Computed values

Compound & Space group & Method & Electronic density of states near the Fermi level (within about 0.2 eV) [states/eV per atom] \\
\hline
Cu₅Zn₂ & C2/m & LDA & 0.259 \\